Computed values

Compound & System & Method & Result \\
\hline
gaseous In(NHMe)3⁺ & doublet, cation of: tris(methylamido)indium & ωB97X-D3(BJ) & shortest center-to-ligand In-N distance 1.950 Å; maximum In–N distance (central atom to ligand) 2.260 Å; minimum N-In-N angle 98 °; maximum N-In-N angle 156 ° \\
gaseous In(NMe2)2(OH) & - & PBE0-D3(BJ) & minimum In-N distance from the central atom to a ligand 2.002 Å; longest center-to-ligand In-N distance 2.013 Å; In-L bond length (L bound through O) 1.994 Å; intrinsic atomic orbital partial charge on the central indium 1.17 e; atoms-in-molecules (AIM) charge of the central In atom 1.68 e \\